{"formula": "L1₀-ordered AuAg", "case": "(110)-oriented surface, 8.2 Å film", "xc": "GGA-PBE", "work function [eV]": 4.61}